Simulation summary

Calculations on V2PbBaSe6 in No. 187 (at 2 GPa) with PBE yield a change in volume of -4.180 %.
With GFN1-xTB (tight binding), we obtain for Al2PAs in No. 160 an elastic constant C44 of 29.38 GPa, a Poisson's ratio (Hill average) of 0.290, a Vickers hardness (empirical estimate) of 5.069 GPa, a longitudinal speed of sound in a polycrystal of 6.056 km/s, a transverse speed of sound in a polycrystal of 3.294 km/s and an elastic Debye temperature of 393.8 K.
With LAK, we obtain for NiRu2Si6 in No. 139 (on the lattice of Co2NiSi6) a density of states within about 0.2 eV of the Fermi level of 0.379 states/eV per atom.
With GFN1-xTB (tight binding), we obtain for cubic GaAs (+3% biaxial strain in the (001) plane, other dimensions held) a lowest optical phonon at the zone centre (negative if imaginary) of 189.9 cm⁻¹.